Computed values

Crystal  Space group  System  Functional  Remark  Defect formation energy [eV]
ordered MgSn0.5Ge0.5O3  R3  neutral tin interstitial (Sn(i)), 40-atom cell, from the pure elements  DFT (r2SCAN)  doubtful: it includes the strain energy of another functional's geometry  7.18
ordered RuGe0.25Si0.75  R3  neutral germanium on the ruthenium site (Ge(Ru)) (next to 1 Ge, 6 Ru and 6 Si), 32-atom cell, from the pure elements  DFT (r2SCAN)  doubtful: it includes the strain energy of another functional's geometry  2.92
PbS  P63mc  neutral interstitial fluorine (F(i)), 36-atom cell, Pb-rich  DFT (LDA)  doubtful: it includes the strain energy of another functional's geometry  -2.50
GeBiSbTe4  R3m  neutral Te-on-Sb antisite, 28-atom cell, from the pure elements  DFT (LDA)  -  0.82
PtIrHf2Si2  Pmc21  neutral silicon on the iridium site (Si(Ir)), 24-atom cell, from the pure elements  DFT-PBEsol  -  1.84
SnSTe  P3m1  neutral tellurium on the sulfur site (Te(S)) (site 1 of 2), 24-atom cell, from the pure elements  PBE+D3(BJ)  -  0.57
CoLiAs  P4/nmm  neutral arsenic on the lithium site (As(Li)), 24-atom cell, from the pure elements  PW91  doubtful: it includes the strain energy of another functional's geometry  2.20
Li2ZnOSe  P4/mmm  neutral Se-on-Zn antisite, 40-atom cell, from the pure elements  DFT (r2SCAN)  -  3.42
MgCdZnO3  Cm  neutral Cd vacancy (site 1 of 2), 36-atom cell, from the pure elements  MACE-MPA-0 (machine-learned potential)  -  3.42
IrRb2F6  P-3m1  neutral fluorine interstitial (F(i)), 27-atom cell, from the pure elements  SevenNet-l3i5 (machine-learned potential)  -  -0.97
ordered Sn0.25Si1.25Ge0.5C  P1  neutral missing germanium atom (v(Ge)) (next to 4 Si), 24-atom cell, from the pure elements  optB88-vdW  doubtful: it includes the strain energy of another functional's geometry  -0.01
ordered Ba0.5Sr0.5F2  Pmn21  neutral missing fluorine atom (v(F)) (next to 3 Ba and 1 Sr), 24-atom cell, from the pure elements  SevenNet-l3i5 (machine-learned potential)  -  5.82
FeB-type TiSi  Pnma  neutral titanium on the silicon site (Ti(Si)), 32-atom cell, Ti-rich  DFT-PBEsol  doubtful: it includes the strain energy of another functional's geometry  1.14
ordered CuIn0.5Ga0.5O2  Pmma  neutral gallium on the copper site (Ga(Cu)) (site 2 of 2), 32-atom cell, from the pure elements  DFT-PBE  -  0.03
Hf2Si3C5  P3m1  neutral silicon on the carbon site (Si(C)) (site 4 of 5), 30-atom cell, from the pure elements  SevenNet-0 (machine-learned potential)  -  1.48
MoPtO4  Cmmm  neutral molybdenum on the platinum site (Mo(Pt)), 24-atom cell, from the pure elements  DFT-PBEsol  -  -3.48
ScF3  Pm-3m  neutral missing fluorine atom (v(F)), 32-atom cell, Sc-rich  MACE-MPA-0 (machine-learned potential)  -  0.61
tetragonal PbTiO3  P4mm  neutral Pb-on-Ti antisite, 30-atom cell, from the pure elements  PET-MAD-S 1.6 (machine-learned potential)  -  7.93
BiSb3Te6  Cm  neutral missing tellurium atom (v(Te)) (site 2 of 6), 30-atom cell, from the pure elements  DFT-PBE  -  1.20
GeBi2Te4  -  neutral germanium on the bismuth site (Ge(Bi)) (site 1 of 2) in a sheet, 28-atom cell, from the pure elements  PET-OMat-S (machine-learned potential)  -  0.06
CuAuNa6O4  Cmmm  neutral missing sodium atom (v(Na)) (site 2 of 4), 48-atom cell, from the pure elements  RPBE  doubtful: it includes the strain energy of another functional's geometry  2.45
cubic AlP  -  neutral phosphorus on the aluminum site (P(Al)), 54-atom cell, P-rich  PBE+D3(BJ)  doubtful: it includes the strain energy of another functional's geometry  1.70
Ni3CoSi8  C2/m  neutral missing nickel atom (v(Ni)) (site 1 of 2), 36-atom cell, from the pure elements  DFT (r2SCAN)  -  2.81
ordered GaSe0.75S0.25  P3m1  neutral gallium on the sulfur site (Ga(S)), 32-atom cell, from the pure elements  PBE+D3(BJ)  -  3.19